DFT results

Q: What does r2SCAN+rVV10 give for Y2Cu2Ge3 (space group Cmcm)?
A: The ρ is 6.90 g/cm^3, the decomposition energy (negative if stable) is 10 meV/atom, the cohesion energy is 4.86 eV per atom and the Fermi-level density of states is 0.22 per eV per atom.

Q: What does the study of adsorption in HSE06 (starting from r2SCAN+rVV10's structures) give for a (01-13)-oriented BiInTe surface (space group P-3m1)?
A: The adsorption energy E_ads of O at the HSE06 level is 0.85 eV, the adsorption energy E_ads of S at the HSE06 level is 0.04 eV and the HSE06 adsorption energy difference ΔE_O* − ΔE_S* is 0.815 eV.

Q: What does DD-r2SCANH with spin-orbit coupling give for CuBe2GaTe4 (space group I-4)?
A: The difference between the lowest direct and fundamental band gaps (E_dir − E_g) in DD-r2SCANH is 0.24 eV.

Task: estimate the r2SCAN meta-GGA result for Na3InO3 (space group P2_1/c).
Answer: direction-averaged CLTE at 300 K (full QHA with r2SCAN) 20.8 10⁻⁶/K and percentage of the positive CTE contribution offset by negative-Grüneisen modes at 300 K (r2SCAN) 1 %